[DFT (PBEsol)] PbFCl-type SrFCl, uniaxial strain ε = +3% along [100]: elastic strain energy = 3.339 meV atom⁻¹, σ (uniaxial, tension positive) = 1.958 GPa
[DFT (PBEsol)] Cr2Nb2CN [P4mm], -1.5% (001) biaxial strain: DOS near EF (about ±0.2 eV) = 0.372 states/eV per atom, elastic strain energy = 11.13 meV atom⁻¹, average in-plane stress (tensile positive) = -11.10 GPa